{"compound": "a-InGaZnO4 surface at a coverage of 6.9 OH/nm²", "system": "band of the bend of OH bonded to Ga and In (the 2nd highest in wavenumber of 3 such; one mode per cell) at the reacting site before the step O-H* + O-AlMe2* → (O)2AlMe* + CH4 (earlier: AlMe3 monomer binds at O-H and loses Me as CH4), 1.2 nm² cell", "method": "r2SCAN+rVV10", "remark": "such values missed their lab check in r2SCAN+rVV10; one small patch, and a learned potential made the glass; noisy force constants", "harm. freq. [cm^-1]": 822, "ω_harm (D in place of H) [cm^-1]": 656}
{"compound": "SiH3SiHSiH3/PtSi(011) (b < a < c setting, Si-terminated) with 5.1 F/nm² preadsorbed", "system": "1.58 nm² cell", "method": "r2SCAN+rVV10//rev-vdW-DF2", "remark": "the same calculation in rev-vdW-DF2 missed its lab check on clean surfaces", "formation energy referenced to gas-phase SiH4 and H2 [eV]": -0.50, "coverage-induced change in adsorption energy from the clean surface (positive if weaker) [eV]": 0.78}
{"compound": "Mg substituting for Mo at the coincidence interface of tetragonal MoSi2(110) with Ti-terminated TiN(111)", "system": "one solute atom per 0.71 nm², matched at 4:9 surface cells, rotated by 0.1°, TiN strained by 0.9% and 0.6%", "method": "r²SCAN", "remark": "not checked against measurements; an idealized interface, with no sites tried inside the TiN; the conductor would break within itself first", "free surface segregation energy, bulk MoSi2 substitutional site → MoSi2 fracture surface (negative when surface-bound) [eV]": -3.05}
{"compound": "hydroxylated α-cristobalite SiO2(101) (single silanols, 4.9 OH/nm²)", "system": "C atom (in C5HCuF6O2; bonded to O and 2 C; one of 2 alike) of the adsorbed product of the step O-H* + Cu(hfac)2 → O-Cu(hfac)* + Hhfac, coverage 0.61 per nm²", "method": "r2SCAN on r2SCAN+rVV10 geometries", "remark": "the product may have lower forms", "ground-state Bader charge of C [e]": 0.77}
{"compound": "amorphous mixed oxide of indium, gallium and zinc in the atomic proportions 2:1:3", "system": "O atom (bonded to 2 In and 2 Zn; 2.67 Å from the defect) at interstitial H (charge -1; as a hydroxyl; nearest metals Zn at 2.5 Å, In at 2.5 Å, Zn at 2.5 Å, Zn at 2.6 Å and In at 2.7 Å)", "method": "LAK on r2SCAN geometries", "remark": "such values missed their lab check; a learned potential made the glass; it may ionize in a larger cell; metals trap two of the electrons, and in HSE06 such forms are almost never as stable as charge +1", "¹⁷O C_Q [MHz]": -2.44}
{"compound": "amorphous In-Zn-O with In:Zn = 1:2", "system": "O atom (bonded to 1 In and 3 Zn; 3.42 Å from the defect) at an O vacancy (charge 0; the missing O was bonded to 2 In and 2 Zn; nearest metals Zn at 2.1 Å, Zn at 2.2 Å, In at 2.3 Å, In at 2.6 Å and Zn at 3.3 Å)", "method": "r²SCAN", "remark": "not checked against measurements; a learned potential made the glass; with the core hole its sign may differ", "initial-state O 1s core-level binding energy shift relative to the O average in the defect-free film [eV]": -0.12, "initial-state O 1s core-level shift (CLS) from the same atom's binding energy in the pristine structure [eV]": 0.20}
{"compound": "amorphous In-Zn-O with In:Zn = 2:1", "system": "O atom (bonded to 4 In; 2.88 Å from the defect) at interstitial H (charge -1; as H on metal; nearest metals Zn at 1.9 Å, In at 2.0 Å, Zn at 2.1 Å, Zn at 2.8 Å and In at 3.3 Å)", "method": "r²SCAN", "remark": "such values missed their lab check; a learned potential made the glass; usually not the lowest form at this charge", "¹⁷O C_Q [MHz]": 2.53, "asymmetry parameter η of the electric field gradient tensor": 0.47}
{"compound": "hexagonal La2O3", "system": "gold interstitial (Au_i), in the lowest form on its migration path", "method": "r²SCAN", "remark": "a rival form or path lies close; not checked against measurements", "Ω_rel for q = +1 with E_F at the valence-band maximum [Å3]": 30.5, "charge-state +1 relaxation volume, Fermi level pinned to the conduction band edge [Å3]": 30.8}
{"compound": "three-coordinated Ge defect (2 × Ge, 1 × O neighbors) near the interface of Ge(001) with Al2O3", "system": "0.9 Å into the Ge from interface 1, the upper (001) face of Ge against Al2O3, total charge 0, reaction: Ge• + HCl → Ge-Cl + H", "method": "r2SCAN + transition-state theory with a kT/h prefactor", "remark": "one path at one site in one model; the released atom ends up bonded, not free; not checked against measurements", "log10(k_f/s⁻¹) with zero-point energy correction at 125 °C": 10.8, "log10(k_f/s⁻¹) with zero-point energy correction at 400 °C": 11.9}
{"compound": "zircon (ZrSiO4)", "system": "vacancy on the silicon sublattice (V_Si), charge 0, spin 1, about C1 symmetry", "method": "PBEsol on HSE06 geometries", "remark": "such values missed their lab check; a lower, rearranged state exists; the state is in doubt; not corrected for spin contamination", "ZFS parameter D (spin-spin only) [MHz]": 44361, "magnitude of the zero-field splitting parameter E (spin-spin contribution only) [MHz]": 204}
{"compound": "an adlayer of NH2 on Ir(100)", "system": "1.19 nm² cell", "method": "rev-vdW-DF2", "work function Φ at 6.7 nm⁻² [eV]": 2.93, "layer-averaged Bader charge of the adsorbates at a surface density of 6.7 nm⁻² [e]": -0.28, "work function Φ at 7.6 nm⁻² [eV]": 2.69, "layer-averaged Bader charge of the adsorbates at a surface density of 7.6 nm⁻² [e]": -0.30, "work function Φ at 8.4 nm⁻² [eV]": 3.03, "layer-averaged Bader charge of the adsorbates at a surface density of 8.4 nm⁻² [e]": -0.30}
{"compound": "zinc interstitial close to the amorphous HfO2/amorphous InGaZn4O7 interface", "system": "7.1 Å into the amorphous InGaZn4O7 from interface 2, bonded to 4 O + 1 Zn at charge +2, Fermi level at the VBM of amorphous InGaZn4O7, against hcp Zn", "method": "r²SCAN", "remark": "one site in one model; not checked against measurements", "formation energy of the +2 charge state [eV]": -3.22}
{"compound": "Si2N2O", "system": "recoiling N atom, sinoite structure, axes c < b < a, bonded to 3 Si, 200-atom cell at 0 K, kicked along [-0.36 -1 0.1], 69° from pointing at a bonded neighbour, on a line that passes 0.2 Å from the O atom 4.1 Å ahead, one trajectory after a recoil of 17.2 eV", "method": "PBEsol on r2SCAN geometries", "remark": "not checked against measurements", "trajectory maximum of E_pot − E_pot(perfect crystal) [eV]": 14.34}
{"compound": "VSi2", "space_group": "P6222", "system": "substrate-free layer, 2.32 nm thick, parallel to the (0001) plane, 11 atomic layers", "method": "PBEsol on rescaled r2SCAN geometries", "remark": "not checked against measurements", "energy per atom relative to the bulk crystal at 0 K [eV atom⁻¹]": 0.160, "excess energy normalized by the nominal surface area at 0 K [J m-2]": 2.39}
{"compound": "hydroxyl-terminated monoclinic HfO2 (-111) (terminal OH: 2.3 nm⁻², bridging OH: 2.3 nm⁻², H2O: 2.3 nm⁻²)", "system": "F atom (bonded to C; one of 6 alike) of intact adsorbed hexafluoroacetylacetone (enol), coverage 0.76 per nm²", "method": "PBEsol ΔSCF on r2SCAN+rVV10 geometries", "remark": "not checked against measurements; at best metastable, as a reacted form is lower; a bond of the surface opens", "core-level F 1s binding-energy shift relative to F bonded to C in gaseous Hhfac, a mean over 6 such atoms [eV]": -1.83}
{"compound": "monoclinic ZrO2", "system": "vacancy–niobium complex (V_O–Nb_Zr), charge -1, spin 1, on the O site with 4 Zr at a mean 2.21 Å, about C1 symmetry, nucleus: Nb with 6 O at 2.12 to 2.27 Å, part of the defect and with the most spin", "method": "HSE06", "remark": "transition-metal guests' couplings missed their lab check; much of the isotropic part may be the PAW potential's error; the PAW potential put a test molecule's isotropic part far off; the orbital term is left out, and may be large", "smallest-magnitude principal value of the ⁹³Nb hyperfine tensor [MHz]": -131, "intermediate-magnitude ⁹³Nb A-tensor eigenvalue [MHz]": -184, "⁹³Nb HFC principal value (largest in magnitude) [MHz]": -223, "core-polarisation contribution to A_iso(⁹³Nb) [MHz]": -39.3}
{"compound": "4H-SiC", "system": "iridium substituting for silicon (Ir_Si), 4H polytype, charge 0, spin 1/2, on the hexagonal site of Si, about Cs symmetry, nucleus: C with 4 Si at 1.88 to 1.89 Å, 4.76 Å from the atom with the most spin, mean of 2 alike", "method": "HSE06", "smallest-magnitude principal value of the ¹³C hyperfine tensor [MHz]": 16.8, "intermediate-magnitude principal value of the ¹³C hyperfine tensor [MHz]": 16.8, "¹³C hyperfine principal value A_zz (largest in magnitude) [MHz]": 21.6, "core polarisation term of the ¹³C isotropic HFCC [MHz]": -1.31}
{"compound": "an O vacancy with added S near the interface of HfO2/SiO2 on Si(001)", "system": "0.1 Å into the amorphous SiO2 from interface 1, the upper (001) face of Si against SiO2", "method": "HSE06", "remark": "one site in one model; the defect moves or rebonds away from this site", "net spin moment, q = +1 [Bohr magnetons]": 1, "nearest-neighbor distance of the S atom, to Si, charge state +1 [Å]": 2.115, "IAO-based partial atomic charge on S at total charge +1 [e]": -0.41, "Hirshfeld spin population of the most spin-polarized atom, Si, charge state +1 [Bohr magnetons]": 0.58}
{"compound": "acidic Ta–O hydrolysis (cluster: TaO(OH)2-OTaO(OH)2, model for: Ta2O5, etchant: aq. H3O⁺)", "system": "2 further explicit waters, etchant at 1 mol/L, hydrolysis", "method": "LC-ωPBE-D3(BJ)/SMD//B3LYP-D4", "remark": "this method missed its lab check; rough, as its top isn't a saddle; the metal has fewer neighbors than in many solids, so may react far more easily than its film; the metal may hold too few waters; ωB97M-V's barriers on metals are below measured ones; forms with a further bridge, which can be much lower, were left out", "largest free energy barrier at 25 °C measured from the reactants or any preceding minimum [kJ mol⁻¹]": 55.6, "decadic logarithm of the Eyring–Polanyi rate per bond in s⁻¹ at 25 °C with etchant at 1 mol dm⁻³": 3.0}
{"compound": "a shorted capacitor of wurtzite Zn0.67Mg0.33O (0001) between Zr-ended ZrB2(0001) electrodes", "system": "8 cation planes thick, ordered alloy with zigzag chains of the rarer cation, AlB2-type ZrB2 strained to fit the film, single domain", "method": "r2SCAN+rVV10", "remark": "not checked against measurements", "minor principal strain imposed on the electrode to fit the film (positive in tension) [%]": 2.3, "maximum in-plane principal strain applied to the electrode to match the film (positive for tension) [%]": 2.3}
{"compound": "1st intermediate of aq. Zr-O cleavage by H3PO4 (Zr(OH)F2-OZr(OH)3, cluster model for ZrO2)", "system": "3 further explicit waters, etchant at 1 mol/L, a path on which the metal first binds the new group; at this point: with the bond whole and a new group other than water on the metal", "method": "B3LYP-D4/C-PCM", "Zr–O distance to the leaving group [Å]": 1.951}
{"compound": "Ti2CN", "space_group": "I41/amd", "system": "vacancy-mediated vanadium diffusion on the titanium sublattice, an ordered alloy", "method": "r²SCAN", "remark": "not checked against measurements; activation energies built on it missed their lab check", "migration energy for three-dimensional diffusion [eV]": 4.24, "highest transition-state energy among the impurity hops, referenced to the ground-state impurity–vacancy complex [eV]": 4.11}
{"compound": "O diffusion into the Rh(111) surface", "system": "the most weakly bound atom of an adsorbed layer of 14.2 O atoms/nm² (8 per cell), with the others left on the surface, from its most stable site on the surface to that up to 2.15 Å deep", "method": "RPBE + harmonic transition-state theory on rescaled rev-vdW-DF2 geometries and vibrations", "remark": "not checked against measurements; the saddle leads to a state with a displaced host atom", "log₁₀[k(200 °C)/s⁻¹]": -13.3, "log₁₀[k(300 °C)/s⁻¹]": -8.6, "log₁₀[k(400 °C)/s⁻¹]": -5.4}
{"compound": "Ru2Al3", "space_group": "I4/mmm", "system": "Sb migration by the vacancy mechanism, on Al's site, paired with a vacancy of Al", "method": "PBEsol on r2SCAN geometries", "remark": "not checked against measurements; an upper bound; activation energies built on it missed their lab check", "activation energy for migration within the (001) plane [eV]": 1.61, "upper limit on the migration energy for diffusion in all three dimensions [eV]": 3.97, "highest transition-state energy among the impurity hops, referenced to the ground-state impurity–vacancy complex [eV]": 1.38}